Computed values

Ca/Si co-substituted wurtzite GaN with cation-site fractions of 8.33% Ca and 8.33% Si, (0001) film at 0% biaxial strain, one quasi-random Ga40Ca4Si4N48 cell
functional: LDA
remark: the same calculation in r2SCAN+rVV10 missed its lab check
in-plane optical dielectric constant (perpendicular to c): 5.68
electronic dielectric constant along [0001]: 5.86

w-ZnO:Cd with Cd at 8.33% of cation sites, (0001) film at 0% biaxial strain, one quasi-random Zn44Cd4O48 cell
functional: PBEsol
remark: the same calculation in r2SCAN+rVV10 missed its lab check; the gap is narrow, which makes responses unsure
in-plane optical dielectric constant (perpendicular to c): 5.68
electronic dielectric constant along [0001]: 5.68

hexagonal wurtzite GaN with 8.33% anion-site P doping, stress-free, Ga48P4N44 cell
functional: PBEsol
remark: the same calculation in r2SCAN+rVV10 missed its lab check
in-plane optical dielectric constant (perpendicular to c): 6.40
electronic dielectric constant along [0001]: 6.74